First-principles data

compound	space group	case	theory	remark	Huang Rhys factor (charge +2, from the geometry of charge +3)
wurtzite GaN	P63mc	As on N's site next to interstitial N, net spin 0 μB at charge +3 and 1 μB at charge +2	r²SCAN	it has rearranged away from the named sites; one charge is never the lowest (negative U); one vibration describes it poorly; from an extrapolated curve; such values missed their lab check	100